CoFe2 (space group I4/mmm); r²SCAN with spin-orbit coupling in second variation; orbital magnetic moment of the most magnetic atom (r2SCAN): 0.044 Bohr magnetons
Au2Ti (space group Immm); r²SCAN; site magnetic moment (max.): 0.65 Bohr magnetons; saturation magnetisation μ_0M_s: 0.00 T; abs((N_↑ − N_↓)/(N_↑ + N_↓)) at E_F: 0.00 %; E(lowest non-FM order) − E(FM): -18.3 meV per magnetic atom
FeInO3 (space group Pna21); HSE; computed direct gap E_g^dir: 3.44 eV; computed band gap with SOC: 3.40 eV
Ga2RhV (space group P4/mmm); r²SCAN; formation energy from the elements: -0.4 eV/atom
CoPdScSn (100) (space group P4/nmm); r²SCAN; specific surface energy: 1.4 J m⁻²
O12Sc2Si3Sr3 (space group Ia-3d); r²SCAN; shear modulus: 79 GPa; E-modulus: 200 GPa
B8 FeO (space group P63/mmc); r²SCAN+rVV10; mass per unit volume: 6.48 g cm⁻³; decomposition energy (negative if stable): 103 meV atom⁻¹; atomization energy per atom: 5.25 eV/atom [experiment: FeO (Fm-3m): cohesive energy = 932 kJ/mol (heats of formation); FeO (wuestite, Fm-3m): density = 6 g/cm³]
Cr4SeS5 (space group C2); r²SCAN+rVV10; atomic volume: 17 Å3/atom